Computed values

Formula  Symmetry  Case  Theory  Remark  Result
BaSc₂S₄O₁₂  P1̄, No. 2  lattice fixed to that of BaSc₂Se₄O₁₂  DFT (r2SCAN)  doubtful  hole mass (harmonic mean over directions) 2.000 m_e
In₂GaBNP₃  P1, No. 1  (010) plane strained biaxially by -2%  DFT (r2SCAN)  -  hole mass (harmonic mean over directions) 0.183 m_e; energy relative to the unstrained cell 9.468 meV/atom; mean in-plane stress, positive in tension -4.308 GPa
ZrPtSnSe6  P3m1  -  r2SCAN+rVV10  doubtful: the gap is so narrow that the bands may be inverted  hole mass (harmonic mean over directions) 0.865 m_e
ordered Ba₀.₅Sr₀.₅PtO₃  P3m1, No. 156  -  MS2  -  hole mass (harmonic mean over directions) 2.366 m_e